When the arsenic-carbon pair (AsSi–CO) in quartz (SiO2) (space group No. 154) (charge 0, spin 1/2, about C1 symmetry, nucleus: Si with 3 O at 1.60 to 1.63 Å and 1 C at 1.85 Å, 1.85 Å from the atom with the most spin) is calculated with r2SCAN on HSE06 geometries (remark: the isotropic part lacks core polarization), the Si-29 contact hyperfine constant is 51.5 MHz and the anisotropic HF interaction constant b for ²⁹Si (defined by A∥ = a + 2b) is -2.12 MHz.

We ran r2SCAN+rVV10 on ZnO (wurtzite), Be content 25% of cation sites ((0001) film, +1% epitaxial strain, one Zn36Be12O48 SQS supercell) and found that its effective coordination number of zinc is 4.0, its average bond length of Zn is 1.965 Å, its effective coordination number of beryllium is 3.9, its average bond length of Be is 1.693 Å, its effective coordination number of oxygen is 3.4 and its average bond length of O is 1.851 Å.

When the elementary step Rh(CH2CHCH2)3* → Rh(CH2CHCH2)2(CH2CHCH)* + H* on H-covered Rh(111) with 12.7 preadsorbed H atoms per nm² (slab area 1.57 × 10⁻¹⁴ cm² per cell) is calculated with harmonic transition-state theory on r2SCAN+rVV10//rev-vdW-DF2 (remark: the same calculation in rev-vdW-DF2 missed its lab check on clean surfaces' barriers; any barrier to entering the layer is left out; the slab's lower magnetic state isn't used; may be too fast, as any rise to the separated fragments isn't counted), the log10 of the reactive sticking coefficient at 300 °C, neglecting site blocking by the layer is 0.0.

When the reaction Hf-O + H2O → Hf-OH + H-O of one molecule with one Hf-O bond in Hf2Si2O5N2 (amorphous) (one bond selected for low E_product, r = 1.96 Å, θ(Hf–O–Hf) = 147°, nearest neighbors of attacked Hf: 6 O, of leaving O: 2 Hf) is calculated with transition-state theory on r2SCAN+rVV10 (remark: not checked against measurements; a learned potential made the glass; other bonds change too; may be several orders of magnitude too high; the search is unsure in glasses with a metal; the attacked bond doesn't fully break; no tunnelling or back reaction), the log₁₀ of the elementary-step rate constant in s⁻¹ once the molecule has reached the bond, at 25 °C is -4.1 and the decadic logarithm of the rate in s⁻¹, normalised per bond, with the dissolved molecules in equilibrium with 1 bar of gas at 25 °C is -4.1.

When the gas-phase reaction W(vinyl)F5 → WF5 + vinyl is calculated with a collision-limit estimate on r2SCAN-D4//PBE0-D3(BJ) (remark: not checked against measurements), the log10 k∞ (s⁻¹), upper bound, 200 °C is -7.6, the log10 k∞ (s⁻¹), upper bound, 300 °C is -2.8 and the log10 k∞ (s⁻¹), upper bound, 400 °C is 0.5.

When Hf_S defect in a free-standing 2H-MoS2 monolayer is calculated with rev-vdW-DF2 (remark: a lower bound, as the guest's own compounds aren't counted; not checked against measurements), the defect formation energy in the neutral charge state, Mo-rich limit, hcp Hf reference is 1.37 eV and the defect formation energy in the neutral charge state, S-rich limit, hcp Hf reference is 2.71 eV.

When a titanium-on-hafnium substitution (TiHf) in m-HfO2 (charge +1, spin 1/2, about C1 symmetry, nucleus: Hf with 7 O at 2.03 to 2.23 Å, 2.23 Å from the atom with the most spin) is calculated with PBEsol on HSE06 geometries, the integrated spin magnetization in the atom's Voronoi volume is -0.009 electrons.

When the addition reaction MoO2I2 + SiH4 → MoH(O)(SiH3O)I2 in the gas phase is calculated with transition-state theory with Eckart tunneling on PBE0-D3(BJ)//ωB97X-D3(BJ) (remark: not checked against measurements; may be far slower at low pressure), the log₁₀[k∞(100 °C)/(cm³ molec⁻¹ s⁻¹)] is -23.9, the log₁₀[k∞(200 °C)/(cm³ molec⁻¹ s⁻¹)] is -21.7, the log₁₀[k∞(300 °C)/(cm³ molec⁻¹ s⁻¹)] is -20.2 and the log₁₀[k∞(400 °C)/(cm³ molec⁻¹ s⁻¹)] is -19.2.

When an O vacancy with added 2 F (charge 0; 0.4 Å into the amorphous SiO2 from the interface; nearest its centre are F at 1.0 Å, F at 1.4 Å and Si at 2.1 Å) in a stack of SiO2 on Si(001) (model 2) is calculated with PBEsol on HSE06 geometries (remark: atoms' shifts narrowly missed their lab check; one small model of the interface), the initial-state Si 2p core-electron binding energy shift (ΔCEBE) induced by the defect on one atom lying 4.6 Å from its centre, the higher in value of 2 classes at that radius is 0.05 eV.

We ran DD-PBE0 on the N_O defect in a-In-Ga-O (In/Ga = 1/2) (threefold O site in the pristine host, with Ga at 1.84 Å and In at 2.11 and 2.19 Å) (remark: a learned potential made the glass; not checked against measurements, and a related check on crystals missed; a single hole may be bound too weakly; one site in one model) and found that its E_CBM - E(0/−) is 1.46 eV and its E(0/−) - E_VBM is 2.63 eV.

We ran r2SCAN+rVV10 on a slab model of the monoclinic Hf0.5Zr0.5O2 (-101) surface (P21/c, free-standing, 8 cation layers) (alternating Hf and Zr planes, in-plane lattice parameters relaxed, as-cut areas used, clean surfaces) (remark: not checked against measurements) and found that its avg. cation Bader charge, cation layer no. 1 from surface, avg. of both faces is 2.58 e, its avg. cation Bader charge, cation layer no. 2 from surface, avg. of both faces is 2.65 e, its avg. cation Bader charge, cation layer no. 3 from surface, avg. of both faces is 2.66 e and its avg. cation Bader charge, cation layer no. 4 from surface, avg. of both faces is 2.66 e.

We ran HSE06-D3//r2SCAN+rVV10 on Zr(NEtMe)4 adsorbed on Si(100)-(2×1), with one H on each dimer atom (associative (non-dissociative) adsorption at 0.42 nm⁻²) (remark: not checked against measurements) and found that its electronic adsorption energy ΔE_ads, exothermic negative is -0.86 eV.

When O on N's site next to a vacancy of N in wurtzite AlN (space group P63mc) (charge +1, spin 1/2, about Cs symmetry, nucleus: N with 4 Al at 1.88 to 1.89 Å, 4.75 Å from the atom with the most spin, mean of 2 alike) is calculated with PBEsol on HSE06 geometries, the ¹⁴N isotropic hyperfine coupling constant is 10.9 MHz, the b(¹⁴N) in A∥ = a + 2b is 1.41 MHz, the ¹⁴N nuclear quadrupole coupling constant is 0.22 MHz and the integrated spin magnetization in the atom's Voronoi volume is 0.032 electrons.

We ran one-shot HSE06 on r2SCAN+rVV10 orbitals and geometries on a t-HfO2 (101) slab in vacuum (P42/nmc, 6 cation layers) (3.6 × 3.6 × 5.2 Å cell setting, bare surfaces, 2 Hf replaced by Sm in the 2nd cation layer and 1 O removed from the slab per 45 Å² cell) (remark: not checked against measurements; the doped film is only metastable) and found that its solution energy (taking up bixbyite Sm2O3 and giving off monoclinic HfO2) is -0.719 eV per Sm.

We ran rev-vdW-DF2 on a single substitutional Mo impurity in the surface plane of Al(111) (remark: this method missed its lab check on pure metals) and found that its ΔE_sub (Mo from Mo(s), Al to Al(s)) is -0.05 eV and its solute segregation energy (zero at the corresponding site 4.7 Å deep, negative where this site is more stable) is 0.81 eV.

We ran r2SCAN+rVV10 on the ligand transfer F* + Al(CH3)3 → CH3* + AlF(CH3)2, which hands CH3 to a top Al atom (originally bonded to 5 F) on a-AlF3 (periodic surface cell, 1.39 nm² in area) (remark: one site of one small amorphous model) and found that its bond length of the newly formed C–Al bond in the product state is 1.92 Å.

When a Zn atom (bonded to 4 O; 2.40 Å from the defect) at interstitial H (charge -1; as a hydroxyl; nearest metals Zn at 2.4 Å, In at 2.5 Å, Zn at 2.7 Å, Zn at 2.7 Å and In at 2.9 Å) in amorphous In-Ga-Zn oxide (In:Ga:Zn = 2:1:2) is calculated with HSE06 on r2SCAN geometries (remark: such values missed their lab check; a learned potential made the glass; metals trap two of the electrons, and in HSE06 such forms are almost never as stable as charge +1; includes a lasting rearrangement of the glass; the sign means little, as η is near 1), the QCC C_Q for Zn-67 is -16.8 MHz.

When a C atom (in C6H7; bonded to H and 2 C, and to Ru of the surface; one of 4 alike) of reacted Pt(MeCp)Me3 (split into C2H6Pt (on Ru), C6H7 (on Ru) and CH3 (on Ru)) on clean Ru(0001) (adsorbate coverage of 0.99 per nm²) is calculated with PBEsol ΔSCF on r2SCAN+rVV10 geometries (remark: its lab check passed, but had no case like this; other products may be lower), the C 1s core-electron binding energy (CEBE) from EF on a scale anchored to one measured line is 284.13 eV.

When Al,Sc-codoped t-Hf0.5Zr0.5O2 (P42/nmc) with 6.25% Al and 6.25% Sc on the cation sublattice and 3.12% of O sites vacant for charge compensation (zero stress, one Hf14Zr14Al2Sc2O62 special quasirandom structure (SQS)) is calculated with HSE06 on r2SCAN+rVV10 geometries (remark: the same calculation in r2SCAN+rVV10 missed its lab check; a more distorted form of the stress-free polar phase is lower; the tetragonal cell is distorted, and is tetragonal only on average), the ΔE vs. Pca2_1 is -32.3 meV per formula unit.

When a Zn atom (neighbours O at 1.93, 1.94, 1.97 and 2.07 Å; nearest metal Zn at 2.87 Å; 2.25 Å from the defect) at interstitial H (charge +1; as a hydroxyl; nearest metals Zn at 2.2 Å, Zn at 2.5 Å, Zn at 2.5 Å, In at 2.7 Å and Zn at 3.1 Å) in a-In–Ga–Zn–O with cation ratio In:Ga:Zn = 1:1:2 is calculated with LAK ΔSCF on r2SCAN geometries (remark: not checked against measurements; a learned potential made the glass; without the cell's charged background, about 0.2 eV higher per unit of positive charge), the Zn 2p binding energy relative to the average for zinc in the defect-free film is -0.19 eV.

We ran RPBE + transition-state theory with a kT/h prefactor on a V_O centre in the near-interface region of the SiO2/4H-SiC(11-20) system (0.0 Å into the amorphous SiO2 from interface 1, total charge 0, reaction: Si-Si + H2 → Si-H + H-Si) (remark: one path at one site in one model; may include a change elsewhere in the stack; the reactants have a lower arrangement; not checked against measurements) and found that its log10(k_forward [s⁻¹]), ZPE included, at 125 °C is -9.0 and its log10(k_forward [s⁻¹]), ZPE included, at 400 °C is 0.2.

We ran r2SCAN on r2SCAN+rVV10 geometries on a P atom (bonded to 5 F, and to O of the surface) of intact adsorbed PF5 on hydroxyl-terminated α-Al2O3(0001) at a bridging OH coverage of 15.3 nm⁻² (adsorbate coverage of 0.73 per nm²) (remark: at best metastable, as a reacted form is lower; a bond of the surface opens) and found that its Bader effective charge of phosphorus in the ground state is 3.87 e, its atoms-in-molecules (AIM) charge on P with the core vacancy present and its charge counted is 3.58 e and its adsorbate's uptake of Bader electrons in response to core ionisation (overstates the charge transfer) is 0.40.

We ran r2SCAN with semicore states on an O atom (bonded to 2 In, 1 Ga and 1 Zn at 1.91 to 2.54 Å) in amorphous InGaZnO4 (cooled at 3 K/ps) (defect-free, quenched sample 8) (remark: such values missed their lab check; a learned potential made the glass) and found that its ¹⁷O C_Q is 3.88 MHz.

We ran HSE06 on r2SCAN geometries on a Zn atom (neighbours O at 1.91, 1.98 and 1.99 Å; nearest metal Ga at 2.71 Å; 2.99 Å from the defect) at an O vacancy holding one H (charge 0; as H on metal; the missing O was bonded to 2 Ga and 2 Zn; nearest metals Zn at 1.4 Å, Ga at 1.9 Å, Ga at 2.3 Å, Zn at 2.6 Å and Zn at 3.0 Å) in a-In–Ga–Zn–O with cation ratio In:Ga:Zn = 1:1:4 (remark: not checked against measurements; a learned potential made the glass; the isotropic part lacks core polarization; this form is never the stable one in HSE06) and found that its ⁶⁷Zn Fermi contact coupling constant is 190 MHz, its ⁶⁷Zn hyperfine coupling Axx (smallest-magnitude principal value) is 177 MHz, its intermediate-magnitude principal component of the zinc-67 hyperfine interaction is 183 MHz and its ⁶⁷Zn hyperfine coupling Azz (largest-magnitude principal value) is 212 MHz.